Computed values

YBiTe3 (space group R3m), (11-20) surface by r²SCAN+rVV10 → γ_surf 0.70 J/m^2
Ca2AlO3Cl (space group P4/nmm) by HSE06 → computed energy band gap 5.69 eV